Simulation summary

Within r2SCAN + Kubo-Greenwood on PBEsol geometries, randomly placed Sn atoms on Rh sites in Rh in Fm-3m, no. 225 (concentration of 5.8 per 100 host sites, no thermal vibrations, isotropic average) is found to have a ρ0 of 21.0 μΩ cm and a ρ_res/c (c = defect concentration) of 3.6 μΩ cm per % of sites.
Within hybrid DFT (HSE06), the Ge-Mn pair (Ge_{Ga}–Mn_{Ga}) in GaN (overall spin moment 3 μB when the defect charge is +2, 4 μB when it is +1) (remark: the pair isn't bound at some charges) is found to have a charge-state transition level (2+/1+) referenced to the VBM of 0.45 eV and a charge-state transition level (2+/1+) under the CBM of 2.77 eV.
gaseous InCl3(CO) (name: carbonyltrichloroindium) was studied in PBE0-D3(BJ)//ωB97X-D3(BJ) (remark: not checked against measurements; another form is lower in this method), where its EA_ad (anion is a loosely bound fragment complex) equals 2.15 eV and its anion vertical detachment energy (anion consists of loosely bound fragments) equals 3.46 eV.
A B atom (in BF2; bonded to 2 F, and to N of the surface) of reacted BF3 (split into BF2 (on Al and N) and F (on Al)) on pristine AlN (10-10) facet (adsorbed at a surface density of 1.08 × 10¹⁴ per cm²) was studied in PBEsol ΔSCF on r2SCAN+rVV10 geometries (remark: its lab check passed, but had no case like this; other products may be lower; less sure, as electrons probably drifted into a level that the hole pulls down), where its BE(B 1s) relative to E_vac of the surface prior to adsorption (single-line experimental calibration) equals 199.05 eV.
Within r2SCAN+rVV10, the etch step (*Si)SiCl3 + *Ge-Cl → *Si-*Ge + SiCl4(g), where the two that stay were already bonded before the step (SiCl4 leaving, with a neighbour's Cl; once the site has reacted with 2 HCl) on Cl-covered Si0.5Ge0.5(100) surface (2×1, 1 Cl on each dimer atom) (before its 2.38 Å bond breaks, the reacting Si has bonded neighbors Cl at 2.04, 2.04, 2.04 Å and Si at 2.38 Å, simulation cell area 1.22 nm²) (remark: this method missed its lab check on desorption; includes the strain of a crowded layer; may include the relief of strain in an etched pit; one random arrangement of the alloy) is found to have an energy of reaction to form the isolated products of 0.70 eV and a desorption energy of the gas-phase product of 0.12 eV.
the reaction Cu(dmap)2* → Cu(CH3N(CH3)CH2CH(CH2)O)(dmap)* + H* on Al-terminated θ-CuAl2(001) precovered with 1.6 dmap per nm² (1.83 nm² cell, dmap: 1-dimethylamino-2-propoxide) was studied in harmonic transition-state theory on rev-vdW-DF2 (remark: this method missed its lab check on clean surfaces' barriers; the layer rearranges into a higher form than its reference, and a lower one may exist; the surface itself rearranges; may be too fast, as any rise to the separated fragments isn't counted), where its log10 kf(200 °C) in s⁻¹ equals -6.0, its log10 kf(300 °C) in s⁻¹ equals -2.7 and its log10 kf(400 °C) in s⁻¹ equals -0.4.
Within TASK, O-site N with added H close to the a-SiO2/a-InGaZnO4 interface (1.3 Å deep in a-InGaZnO4, measured from interface 1) (remark: one site in one model; a metastable level in HSE06; the passivant doesn't stay bonded at the defect; includes a wider rearrangement of the stack; an unsure charge correction; the same calculation in HSE06 missed its lab check) is found to have a (+5/+4) charge transition level above the a-InGaZnO4 VBM of 1.44 eV.
An O atom (bonded to C, and to Al of the surface) of intact adsorbed acetic acid on clean amorphous Al2O3 surface (adsorbed at a surface density of 0.90 × 10¹⁴ per cm²) was studied in r2SCAN on r2SCAN+rVV10 geometries (remark: one small patch, and a learned potential made the glass; at best metastable, as a reacted form is lower), where its Q_Bader of O (ground state) equals -1.34 e, its Bader charge of O with the core hole (hole charge included) equals -0.77 e and its increase in the adsorbate's Bader electron population with the core hole (an overestimate of the charge transfer) equals 0.13.
Within LAK on r2SCAN geometries, a Ga atom (bonded to 4 O; 3.67 Å from the defect) at an O vacancy holding one H (charge -1; as H on metal; the missing O was bonded to 1 In, 1 Ga and 1 Zn; nearest metals Ga at 1.6 Å, Zn at 1.7 Å, In at 2.5 Å, Zn at 3.2 Å and Ga at 3.2 Å) in amorphous 1:2:1 indium-gallium-zinc oxide (remark: such values missed their lab check; a learned potential made the glass; metals trap two of the electrons, and in HSE06 such forms are almost never as stable as charge +1) is found to have a ⁷¹Ga quadrupole coupling constant (C_Q) of -21.8 MHz.
ZrO2 (polar orthorhombic, No. 29) doped with Sc and Mo on 6.25% and 3.12% of the cation sites respectively (zero stress, single Zr29Sc2MoO64 SQS, homogeneous polarization switching via Pbcm, O ions crossing the cation planes) was studied in DFT (LDA) (remark: not checked against measurements), where its energy barrier for polarization reversal equals 128.0 meV per formula unit, its ΔE(reversed − initial), same dopant site occupancy equals 1.4 meV per formula unit and its ferroelectric polarization Ps along c, half of the total reversal 2P_s equals 66.8 μC cm⁻².
The band of the antisymmetric N-H stretch of NH2 bonded to Hf (the lower in wavenumber of 2 such; one mode per cell) at the reacting site after the step N-H* + N-Hf(NH2)3* → (N)2Hf(NH2)2* + NH3 (earlier: HfCl4 binds at N-H and loses Cl as HCl, then NH3 replaces the grafted group's Cl with NH2, releasing HCl (three times)) on β-Si3N4(0001) with 6.0 NH2 and 6.0 NH per nm² (1.5 nm² cell) was studied in DFT-PBEsol (remark: such values missed their lab check in r2SCAN+rVV10; the product may have lower forms), where its harmonic wavenumber equals 3467 cm-1.
Within HSE06-D3(BJ) on r2SCAN+rVV10 geometries, a lone Se atom on free-standing monolayer h-BN with a four-atom defect hole consisting of one N site and its three neighbouring sites (remark: r2SCAN+rVV10 missed the one such barrier measured; bonds of the sheet break open; the top is no saddle, but the path's highest minimum; only between two bound sites, not for getting free; leaving the opening costs more; partly strain, at r2SCAN+rVV10's lattice constant; this method shows no barrier at that structure) is found to have a barrier to pass through the sheet from its deepest site of -0.01 eV.
The reaction O-H* + VOCl3 → O-VCl3(OH)* (addition across a double bond) on α-cristobalite SiO2(101) with 4.9 single silanols per nm² (1.63 nm² cell) was studied in ωB97M-V//r2SCAN+rVV10 (remark: not checked against measurements; a lower path may exist), where its energy barrier measured from the adsorbed state equals 1.22 eV, its transition-state energy relative to the separated reactants equals 0.74 eV, its ΔE‡_rev equals 0.56 eV and its overall activation energy, largest rise from any state to a later one equals 1.22 eV.
Within PBE0-D3(BJ) on r2SCAN+rVV10 geometries, the reaction Si-O + H2S → Si-SH + H-O of one molecule with one Si-O bond in HfSiO4 in non-crystalline form (at a single 1.61 Å bond chosen to give a low transition state and a low product, with the attacked Si bonded to 4 O and the departing O bonded to 1 Si and 1 Hf at 137° to the bond) (remark: the same calculation in r2SCAN+rVV10 missed its lab check on reaction energies; a learned potential made the glass; other bonds change too; the search is unsure in glasses with a metal; the attacked bond doesn't fully break) is found to have an overall reaction energy from the free gas molecule and guest-free glass to the product (negative if downhill) of -0.10 eV.
Within r2SCAN ΔSCF on r2SCAN+rVV10 geometries, a surface Ta atom (bonded to H and 4 N, and to Si of the adsorbate; 0.5 Å below the adsorbate-free surface's top heavy atom; one of 2 alike) beside reacted SiH3 (split into SiH (on N and Ta) and 2 × H (on Ta)) on distorted form of the adsorbate-free c-TaN(100) surface (adsorbed at a surface density of 0.65 × 10¹⁴ per cm²) (remark: its lab check passed, but had no case like this; the thin slab distorts; the surface is metastable, as it has a lower form; the slab is probably too thin, so it may be 0.4 eV off; its calibration, in a metal, may not carry over; other products may be lower) is found to have a Ta 4f7/2 core-level binding energy (CLBE, Fermi-level reference, aligned to one measured peak) of 23.09 eV.
Within DFT-PBEsol, randomly placed Zr vacancies in Zr3Al in Pm-3m, no. 221 (c = 5.8/100 per lattice site, or 8% relative to Zr sites only) is found to have a typical nearest-neighbour Al–Al separation of 4.16 Å, a typical nearest-neighbor distance from Al to Zr of 2.97 Å and a typical nearest-neighbour Zr–Zr separation of 2.97 Å.
An O atom (bonded to 2 Ga and 1 Zn; 3.23 Å from the defect) at an O vacancy (charge +2; the missing O was bonded to 3 Ga; nearest metals Ga at 1.9 Å, Ga at 2.8 Å, Ga at 2.9 Å, Ga at 3.1 Å and Ga at 3.6 Å) in amorphous Ga-Zn oxide (Ga:Zn = 5:1) was studied in HSE06 on r2SCAN geometries (remark: such values missed their lab check; a learned potential made the glass; includes a lasting rearrangement of the glass), where its ¹⁷O quadrupole coupling constant (C_Q) equals 6.39 MHz.
The reaction Y-O + NH3 → Y-NH2 + H-O of one molecule with one Y-O bond in amorphous Y2Si2O7 (at one 2.39 Å bond picked for a low transition state, with the attacked Y bonded to 8 O, and the leaving O to 1 Si and 2 Y at angles of 92° and 112° to the bond) was studied in PBE0-D3(BJ) on r2SCAN+rVV10 geometries (remark: barely checked against measurements; a learned potential made the glass; other bonds change too; probably about 0.2 eV too low, to judge by coupled cluster on molecules; the search is unsure in glasses with a metal), where its energy of the transition state with respect to the separated reactants (free molecule and glass) equals 0.15 eV and its activation energy Ea from the lowest-energy pre-reaction state at the bond equals 0.53 eV.
Within HSE06 on r2SCAN geometries, an O atom (bonded to 4 In; 3.49 Å from the defect) at interstitial H (charge -1; as H on metal; nearest metals In at 1.9 Å, In at 2.8 Å, In at 2.8 Å, In at 3.1 Å and In at 3.5 Å) in amorphous In2O3 (remark: such values missed their lab check; a learned potential made the glass; usually not the lowest form at this charge) is found to have a ¹⁷O quadrupole coupling constant (C_Q) of 2.44 MHz.
Within hybrid DFT (HSE06), an interstitial H defect in the near-interface region of model 2 of the SiO2/Si(001) stack (1.1 Å into Si from interface 1, 2 Si bonds at q = +1, 1 Si bonds at q = -1) (remark: one site in one model; a metastable level; includes a wider rearrangement of the stack; its depth differs with its charge; this method missed its lab check; includes rebonding) is found to have a 1D configuration coordinate offset ΔQ, charge states 0/-1 of 6.6 amu^½ Å.
The S-vacancy pair (S_{P}–v_{Ga}) in GaP (charge -1, spin 1/2, about Cs symmetry, nucleus: Ga with 4 P at 2.37 to 2.41 Å, 2.37 Å from the atom with the most spin, mean of 2 alike) was studied in hybrid DFT (HSE06) (remark: the isotropic part lacks core polarization), where its ⁶⁹Ga A-tensor eigenvalue of least magnitude equals 13.7 MHz, its gallium-69 hyperfine parameter along the principal axis of second-strongest coupling equals 16.8 MHz and its gallium-69 hyperfine parameter along the principal axis of strongest coupling equals 41.2 MHz.
Within transition-state theory on ωB97M-V//r2SCAN+rVV10, the ligand transfer F* + SiHCl(CH3)2 → H* + SiFCl(CH3)2, which hands H to a top La atom (originally bonded to 9 F) on LaF3(0001) surface (1.33 nm² supercell) (remark: r2SCAN+rVV10 missed its lab check on barriers; a higher saddle may lie on the way; a lower path may exist; the barrier may be largely the molecule's release from another site; the products lie above the transition state; the saddle covers only a later part of the step) is found to have a log10 of the rate of passing over the activation barrier in s⁻¹ per available site, gas reactant at 1 Torr, 150 °C of -6.1, a log10 of the rate of passing over the activation barrier in s⁻¹ per available site, gas reactant at 1 Torr, 250 °C of -5.0, a log10 of the rate of passing over the activation barrier in s⁻¹ per available site, gas reactant at 1 Torr, 350 °C of -4.2, a log10 of the surface reaction rate constant in s⁻¹ at 150 °C, from the adsorbed state of -0.8, a log10 of the surface reaction rate constant in s⁻¹ at 250 °C, from the adsorbed state of 1.6 and a log10 of the surface reaction rate constant in s⁻¹ at 350 °C, from the adsorbed state of 3.2.
Within r2SCAN+rVV10, Hf0.5Zr0.5O2 (polar orthorhombic, No. 29) doped with Y and P on 6.25% and 6.25% of the cation sites respectively (σ = 0, single SQS configuration, Hf14Zr14Y2P2O64) is found to have a mean atomic charge of Y from Bader analysis of 2.25 e, a mean atomic charge of Hf from Bader analysis of 2.72 e, a mean atomic charge of Zr from Bader analysis of 2.69 e, a mean atomic charge of P from Bader analysis of 3.84 e and a mean atomic charge of O from Bader analysis of -1.37 e.
An O atom (bonded to 1 In and 2 Ga; 3.25 Å from the defect) at interstitial H (charge -1; as a hydroxyl; nearest metals Ga at 2.5 Å, In at 2.6 Å, Ga at 2.8 Å, In at 2.9 Å and Ga at 2.9 Å) in amorphous ternary oxide containing indium and gallium in a mole ratio of 1 to 2 was studied in DFT (r2SCAN) (remark: not checked against measurements; a learned potential made the glass; metals trap two of the electrons, and in HSE06 such forms are almost never as stable as charge +1; includes a lasting rearrangement of the glass; without the cell's charged background, about 0.2 eV higher per unit of positive charge; with the core hole its sign may differ), where its O 1s binding energy shift in the initial-state approximation, relative to the O mean in the pristine film equals 0.25 eV and its change in the atom's initial-state O 1s binding energy on introducing the defect equals 0.67 eV.
A Fe dopant on a Ta site in TaC in Fm-3m, no. 225 was studied in PBEsol on r2SCAN geometries, where its μ(Fe) equals 2.50 μ_B.
Within hybrid DFT (HSE06), the Ga-La pair (Ga_{Zr}–La_{Zr}) in monoclinic ZrO2 (charge -1, spin 1/2, about C1 symmetry, nucleus: O with 1 Ga at 1.93 Å, 1 O at 2.12 Å, 1 Zr at 2.13 Å and 1 La at 2.48 Å, 2.12 Å from the atom with the most spin) (remark: this charge is never the stable one) is found to have a ¹⁷O A-tensor eigenvalue of smallest magnitude of 7.49 MHz, a principal component of A(¹⁷O) with the second-largest magnitude of 8.26 MHz, a ¹⁷O A-tensor eigenvalue of largest magnitude of -220 MHz and a core-polarization contribution to the ¹⁷O isotropic hyperfine coupling constant of 65.7 MHz.
Within LAK on r2SCAN geometries, an O atom (bonded to 2 Ga and 2 Zn; 2.65 Å from the defect) at an O vacancy with one H 2.1 Å away (charge +1; as H on metal; the missing O was bonded to 3 Ga; the metals nearest to the vacant site are Ga at 1.9 Å, Ga at 2.2 Å, Ga at 2.4 Å, Zn at 2.6 Å and Zn at 2.7 Å) in amorphous ternary oxide containing gallium and zinc in a mole ratio of 1 to 2 (remark: such values missed their lab check; a learned potential made the glass) is found to have a ¹⁷O quadrupole coupling constant (C_Q) of -2.22 MHz.
Within LAK on r2SCAN geometries, an O atom (bonded to 2 In, 1 Ga and 1 Zn; 2.50 Å from the defect) at an O vacancy (charge +2; the missing O was bonded to 1 In, 1 Ga and 2 Zn; nearest metals Zn at 2.2 Å, Zn at 2.4 Å, Ga at 2.5 Å, In at 2.6 Å and Ga at 3.5 Å) in amorphous InGaZnO4 (remark: such values missed their lab check; a learned potential made the glass) is found to have a ¹⁷O quadrupole coupling constant (C_Q) of 3.34 MHz.
Within r2SCAN on r2SCAN+rVV10 geometries, a surface Ge atom (bonded to 3 Ge, and to N of the adsorbate; 0.6 Å below the adsorbate-free surface's top heavy atom; one of 2 alike) beside intact adsorbed Ti(NMe2)4 on Ge(100)-p(2×2) (clean, buckled dimers) (adsorbed at a surface density of 0.78 × 10¹⁴ per cm²) is found to have a Q_Bader of Ge (ground state) of 0.33 e and a Bader charge of Ge with the core hole (hole charge included) of 0.11 e.
Within LAK on r2SCAN geometries, an O atom (bonded to 4 Zn at 1.96 to 2.08 Å) (the lower in coupling of 2 such) in amorphous ternary oxide containing indium and zinc in a mole ratio of 1 to 5 (melt-quench model no. 5, without defects) (remark: such values missed their lab check; a learned potential made the glass) is found to have a ¹⁷O quadrupole coupling constant (C_Q) of -3.39 MHz.
The reaction Si-C + HCl → Si-Cl + H-C of one molecule with one Si-C bond in amorphous silicon oxycarbide with 9% C and no H (modelled as Si42C10O64) (mean over 3 typical bonds) was studied in PBE0-D3(BJ) on r2SCAN+rVV10 geometries (remark: barely checked against measurements; the glass is a bond-switching model; probably about 0.2 eV too low, to judge by coupled cluster on molecules), where its energy of the transition state with respect to the separated reactants (free molecule and glass) equals 3.30 eV and its activation energy Ea from the lowest-energy pre-reaction state at the bond equals 2.63 eV.
Within PW6B95-D3(BJ)//ωB97X-D3(BJ), the gas-phase oxidative addition Ir(hfac)(CO)2 + Si2H6 → Ir(SiH3)2(hfac)(CO)2 (hfac: hexafluoroacetylacetonate) (remark: the same calculation in ωB97M-V missed its lab check on transition metals' reaction enthalpies) is found to have a 298 K reaction enthalpy of -62.3 kJ/mol.